Q: What does rev-vdW-DF2 give for the reaction Ni(CO)* → Ni* + CO* on Ni-terminated δ-Ni2Si(100) (axes b < a < c)?
A: The r(Ni···C) of the scissile bond in the transition structure is 2.55 Å, the ν‡ (magnitude of the imaginary frequency, fixed slab) is 56 1/cm, the q_ads(TS), net Bader charge is -0.32 e and the zero-point energy contribution to the forward activation barrier is -0.02 eV.

Task: estimate the rev-vdW-DF2 result for the reaction Ni(CH2CHCH2)(Cp)* → Ni(Cp)* + CH2CHCH2* on Al/Ni-terminated NiAl(110) precovered with 12.8 Al per nm² (surface cell area 0.94 nm²) (remark: DFT didn't follow the whole path).
Answer: r(Ni···C) of the scissile bond in the transition structure 1.97 Å, ν‡ (magnitude of the imaginary frequency, fixed slab) 74 1/cm, q_ads(TS), net Bader charge -0.65 e and zero-point energy contribution to the forward activation barrier -0.07 eV